Computed values

A Ga atom (bonded to 4 O; 3.86 Å from the defect) at interstitial H (charge -1; as H on metal; nearest metals Zn at 1.7 Å, Ga at 1.8 Å, Zn at 3.1 Å, Zn at 3.2 Å and Ga at 3.2 Å) in amorphous Ga-Zn oxide (Ga:Zn = 1:1) was studied in r2SCAN (remark: not checked against measurements; a learned potential made the glass; usually not the lowest form at this charge; without the cell's charged background, about 0.2 eV higher per unit of positive charge; with the core hole its sign may differ), where its initial-state Ga 1s binding-energy shift (relative to its element's mean in the defect-free film) equals -0.45 eV and its initial-state Ga 1s binding-energy shift (relative to the same atom without the defect) equals -0.06 eV.

C substituting for Si at the C-core 30° basal Shockley partial dislocation in CSi (P6_3mc) (4H polytype, Burgers vector 1/3⟨1-100⟩, line along ⟨11-20⟩, glide plane (0001), core structure: glide set, with its core atoms paired along the line, one defect per 12.3 Å of line) was studied in r2SCAN (remark: this method missed its lab check in Si), where its binding energy to the dislocation (positive if they attract, charge 0) equals 0.66 eV.

MeCp adsorbed on Rh(100) was studied in RPBE//rev-vdW-DF2 (remark: the same calculation in rev-vdW-DF2 missed its lab check), where its formation energy (against CH4(g) and H2(g)) equals 5.91 eV.

The removal of one surface atom as H2O(g) on SrO-ended tetragonal SrTiO3(001) after HCl adsorption at 2.5 per nm² on the bare surface (simulation cell with a 1.21 nm² cross-section parallel to the surface) was studied in RPBE//r2SCAN+rVV10 (remark: not checked against measurements; an upper bound), where its removal energy (at the easiest site found, with any ligands taken from the surface) equals 0.70 eV.

An O atom (bonded to 3 Ga at 1.87 to 1.93 Å) (the 3rd highest in coupling of 3 such) in amorphous Ga2O3 (pristine, quenched model 8) was studied in LAK on r2SCAN geometries (remark: such values missed their lab check; a learned potential made the glass), where its quadrupole coupling C_Q of ¹⁷O equals 2.15 MHz.

Within RPBE-D3//r2SCAN+rVV10, SiHCl3 adsorbed on GaN(0001), with OH on three in four of the top Ga atoms and H2O on the rest (coverage 0.95 per nm², intact) (remark: not checked against measurements; the slab has an unscreened polarization field; the surface is metastable, as it has a lower form; at best metastable, as a reacted form is lower in r2SCAN+rVV10) is found to have an adsorption energy (negative if bound) of -0.35 eV.

A freestanding 1.2 nm thick membrane with (10-10) surface orientation, made of Si2Ta (P6_222) ([0001] transport at 300 K, 17-atomic-layer slab with two Si-terminated surfaces, each cleaved 0.66 Å above the underlying Si layer) was studied in RPBE on rescaled r2SCAN geometries (remark: not checked against measurements), where its ballistic conductance per width (Fermi level shifted by -0.2 eV) equals 2.52 G₀/nm, its ballistic conductance per width (Fermi level shifted by -0.1 eV) equals 4.09 G₀/nm, its ballistic conductance per width (Fermi level shifted by +0.1 eV) equals 5.81 G₀/nm and its ballistic conductance per width (Fermi level shifted by +0.2 eV) equals 4.81 G₀/nm.

Within rev-vdW-DF2, the reaction Ni(tmeda)Cl2* → Ni(CH3N(CH2)CH2CH2N(CH3)CH3)Cl2* + H* on Al/Ni-terminated NiAl(110) precovered with 7.3 CH3 per nm² (1.64 nm² cell, tmeda: tetramethylethylenediamine) (remark: this method missed its lab check on clean surfaces' barriers; further bonds break past the saddle) is found to have an activation barrier from the adsorbed reactant of 1.29 eV and an energy of the transition state less that on the clean surface, both relative to the gas of 0.44 eV.

Within HSE06, the Ru interstitial in α-Al2O3 (R-3c) (charge -1, spin 1/2, about C1 symmetry, nucleus: O with 3 Al at 1.83 to 1.93 Å and 1 Ru at 2.25 Å, 2.25 Å from the atom with the most spin) (remark: this charge is never the stable one) is found to have an isotropic ¹⁷O hyperfine coupling a of -58.5 MHz, an axial ¹⁷O hyperfine coupling b (A∥ = a + 2b) of -13.3 MHz, a quadrupole coupling eQVzz/h of ¹⁷O of 1.88 MHz, a field-gradient asymmetry η of 0.56, a net spin on the atom (in its Voronoi cell) of 0.076 electrons and a net s spin on the atom (in its PAW sphere) of 0.007 electrons.

Within r2SCAN+rVV10, the band of the Si-O stretch of O bonded to Hf and Si (mixed with the Hf-O stretch of O bonded to Hf and Si; one mode per cell) at the reacting site after the step O-Hf(OMe)3* + H2O → O-Hf(OH)(OMe)2* + MeOH (earlier: Hf(OMe)4 monomer binds at O-H and loses OMe as MeOH) on (101) surface of α-cristobalite SiO2 with 4.9 Q³ silanols/nm² (cell covering 1.6 square nanometres) (remark: not checked against measurements; the product may have lower forms) is found to have an infrared intensity (per cell, field normal to the surface) of 380 km/mol.

SiBrN(CH3)2* → SiN(CH3)2* + Br* on the Si-terminated Mo5Si3(110) surface was studied in harmonic transition-state theory on r2SCAN+rVV10//rev-vdW-DF2 (remark: the same calculation in rev-vdW-DF2 missed its lab check on barriers), where its log10 of the forward rate constant in s⁻¹ (200 °C) equals 8.0, its log10 of the forward rate constant in s⁻¹ (300 °C) equals 8.9, its log10 of the forward rate constant in s⁻¹ (400 °C) equals 9.4 and its log10 of the backward rate constant in s⁻¹ (300 °C, per site at unit coverages) equals 2.7.

Within DD-PBE0 on HSE06 geometries, a pair made of a Ba atom occupying a Hf lattice site and a Zr atom occupying a Hf lattice site in m-HfO2 (charge -1, spin 1/2, about C1 symmetry, nucleus: Zr with 7 O at 1.93 to 2.28 Å, part of the defect, 4.68 Å from the atom with the most spin) (remark: this charge is never the stable one; the isotropic part lacks core polarization) is found to have an axial ⁹¹Zr hyperfine coupling b (A∥ = a + 2b) of -0.08 MHz.

Within PBEsol, the band of the rock of CH3 bonded to Si (mixed with the antisymmetric Si-C stretch of CH3 bonded to Si; the 2nd highest in wavenumber of 3 such; 2 modes per cell) at the reacting site after the step SiMe3* → SiMe2* + Me* (earlier: SiMe3(NMe2) dissociates at its bond to NMe2) on clean (111) surface of iridium (cell covering 1.0 square nanometres) (remark: such values missed their lab check in r2SCAN+rVV10; the product may have lower forms) is found to have a harmonic wavenumber (intensity-weighted mean) of 710 cm-1.

Within r2SCAN+rVV10//rev-vdW-DF2, Ru(acac)3 adsorbed on H-precovered Ru(10-15) (8.9 H/nm²) (1.69 nm² cell, acac: acetylacetonate) (remark: the same calculation in rev-vdW-DF2 missed its lab check on clean surfaces) is found to have an adsorption energy (negative if bound) of -4.39 eV and a change in adsorption energy from the clean surface (positive if weaker) of 2.03 eV.

Within binary-encounter-Bethe (BEB) theory on G0W0 levels//ωB97X-D3(BJ), gaseous InFI2 (name: fluorodiiodoindium) (remark: not checked against measurements) is found to have an electron energy at the peak of the ionization cross section of 66 eV.

The 12 non-hydroxyl O atoms (those within 4 Å of the defect) at interstitial H (charge -1; as a hydroxyl; nearest metals Zn at 2.5 Å, Zn at 2.6 Å, In at 2.7 Å, In at 2.7 Å and In at 2.8 Å) in amorphous In-Zn oxide (In:Zn = 5:1) was studied in r2SCAN (remark: not checked against measurements; a learned potential made the glass; it may ionize in a larger cell; metals trap two of the electrons, and in HSE06 such forms are almost never as stable as charge +1; without the cell's charged background, about 0.2 eV higher per unit of positive charge), where its mean initial-state O 1s binding-energy shift (relative to the same atoms without the defect) equals 0.03 eV.

Cr on Ge's site in rutile GeO2 (P42/mnm) (charge -1, spin 3/2, about D2h symmetry, nucleus: O with 2 Ge at 1.84 Å and 1 Cr at 1.96 Å, 1.96 Å from the atom with the most spin, mean of 2 alike) was studied in DD-PBE0 on HSE06 geometries, where its isotropic ¹⁷O hyperfine coupling a equals 4.60 MHz, its axial ¹⁷O hyperfine coupling b (A∥ = a + 2b) equals -0.87 MHz, its quadrupole coupling eQVzz/h of ¹⁷O equals 7.30 MHz and its net spin on the atom (in its Voronoi cell) equals 0.020 electrons.

Within r2SCAN-D4/SMD//B3LYP-D4, the aqueous cleavage of the Ge-N bond of GeF3-NHGe(OH)3 (a cluster model of the oxidised surface of a nitride of Ge) by H3PO4 (3 further explicit waters, etchant at 1 mol/L, associative path) (remark: this method missed its lab check) is found to have a Gibbs energy of the fourth intermediate relative to the separated reactants (adduct, 25 °C) of -94.0 kJ/mol, a Gibbs energy of the fifth transition state relative to the separated reactants (Ge-N breaks, 25 °C) of -27.7 kJ/mol and a Gibbs energy of the product complex relative to the separated reactants (25 °C) of -64.9 kJ/mol.

Within binary-encounter-Bethe (BEB) theory on G0W0 levels//ωB97X-D3(BJ), gaseous GaMe(OtBu) (name: (tert-butoxo)(methyl)gallium) (remark: not checked against measurements) is found to have an electron energy at the peak of the ionization cross section of 75 eV.

a free-standing ZrO2 slab (parent phase: monoclinic P21/c, orientation: (111), cation layers: 6) (Y-doped in the first subsurface cation layer, 2 Y on Zr sites and 1 oxygen vacancy per 49 Å², unpassivated) was studied in r2SCAN on r2SCAN+rVV10 geometries (remark: the same calculation in r2SCAN+rVV10 missed its lab check), where its segregation energy from the film's middle (negative if favorable) equals -0.556 eV per Y.

Within binary-encounter-Bethe (BEB) theory on G0W0 levels//ωB97X-D3(BJ), gaseous Ga(EtCp)Me2 (name: (ethylcyclopentadienyl)dimethylgallium) (remark: not checked against measurements) is found to have an electron energy at the peak of the ionization cross section of 71 eV.

Within RPBE + defect scattering theory, the rearranged defect that began as C on Al's site in Al2Ti (Cmmm) (begun on the 2b Al site, with the a axis shorter than b) (remark: not checked against measurements; a host atom left its site as it relaxed) is found to have a residual resistivity in the dilute limit (averaged over directions) of 69.7 μΩ cm per at.%.

Within PBEsol on HSE06 geometries, Ga on In's site next to N on O's site in bixbyite In2O3 (Ia-3) (charge +3, spin 1, on the In site with 6 O at a mean 2.19 Å, about C1 symmetry, nucleus: In with 6 O at 2.09 to 2.44 Å, 3.3 Å from the atom with the most spin) (remark: the ground state is unsure; the isotropic part lacks core polarization) is found to have an isotropic ¹¹⁵In hyperfine coupling a of 32.7 MHz and an axial ¹¹⁵In hyperfine coupling b (A∥ = a + 2b) of 3.79 MHz.

Within ωB97X-D3(BJ), gaseous Ti(NCO)(NMe2)3⁻ (doublet, anion of: tris(dimethylamido)(isocyanato)titanium) is found to have a zero-point energy of 6.956 eV.

the reaction Ru(C6H6)(chd)* → Ru(chd)* + C6H6* on Al-terminated RuAl(100) precovered with 14.9 Al per nm² (1.61 nm² cell, chd: 1,3-cyclohexadiene) was studied in harmonic transition-state theory on RPBE//rev-vdW-DF2 (remark: the barrier may be too high, as the path starts above the reactants' lowest state; the layer is metastable; DFT didn't follow the whole path; may be too fast, as any rise to the separated fragments isn't counted), where its log10 of the reaction probability per collision from the gas (300 °C) equals -22.2.

SiCl2I* dissociation to SiClI* and Cl* on NiSi(010) with mixed Ni/Si termination (indexed with b < a < c) was studied in harmonic transition-state theory on r2SCAN+rVV10//rev-vdW-DF2 (remark: the same calculation in rev-vdW-DF2 missed its lab check on barriers), where its log10 of the forward rate constant in s⁻¹ (200 °C) equals 10.4, its log10 of the forward rate constant in s⁻¹ (300 °C) equals 10.9, its log10 of the forward rate constant in s⁻¹ (400 °C) equals 11.2 and its log10 of the backward rate constant in s⁻¹ (300 °C, per site at unit coverages) equals 2.3.

Within PBEsol, the band of the Si-N stretch of NH2 bonded to Si (3 modes per cell) at the reacting site after the step N-H* + MoO2Cl2 → N-MoO2Cl* + HCl on Si(100)-(2×1) with 0.5 ML NH2 and 0.5 ML H (one of each on every dimer, NH2 all on one side of the row) (cell covering 1.2 square nanometres) (remark: not checked against measurements; the product may have lower forms) is found to have an infrared intensity (per cell, field normal to the surface) of 6.7 km/mol.

The band of the antisymmetric Hf-Cl stretch of Cl bonded to Hf and Ti (one mode per cell) at the reacting site after the step HfCl4 → HfCl3* + Cl* on uncovered TiN(100) (cell covering 1.2 square nanometres) was studied in r2SCAN+rVV10 (remark: not checked against measurements; the product may have lower forms), where its infrared intensity (per cell, field normal to the surface) equals 0.2 km/mol.

an uncharged 180° domain wall in an SnS-type monolayer of SiS (started on a row with an upper metal, two walls per 10 cells) was studied in LDA (remark: not checked against measurements; the wall may be at a saddle, and functionals differ widely), where its wall energy (negative if stripes are preferred) equals 257.68 meV/Å, its wall width (from the steepest gradient between rows) equals 3.9 Å and its peak polar displacement between the walls as a share of the uniform layer's equals 1.06.

Within LDA, (Sr, Si)-codoped AlN in the rocksalt structure (4.17% and 4.17% of cation sites, respectively) (fully relaxed, single Al44Sr2Si2N48 SQS) (remark: the same calculation in r2SCAN+rVV10 missed its lab check) is found to have an energy relative to the wurtzite phase of 307.2 meV per formula unit.

Within HSE06, vacant O site near the boundary between non-crystalline La2O3 and non-crystalline HfO2 (4.1 Å from interface 2 in a-HfO2, coordinated by 3 Hf) (remark: one site in one model; this method missed its lab check) is found to have an effective correlation energy U (charge 0) of 1.10 eV and an effective correlation energy U (charge -1) of -0.09 eV.

the aqueous [WO2F3(OH)]²⁻/³⁻ couple was studied in r2SCAN-D4/SMD//B3LYP-D4 with 12 explicit outer waters (remark: the method's mean absolute error on like measurements is 0.30 V), where its standard reduction potential vs SHE equals -1.51 V.